DFT results

PBEsol+D3 predicts that the neutral point defect Sb_Ga in monoclinic In₂GaSb₃ (No. 4) (24-site supercell, all Δμ = 0 relative to the elemental phases) (remark: doubtful: it includes the strain energy of another functional's geometry) has a defect formation energy of 1.42 eV.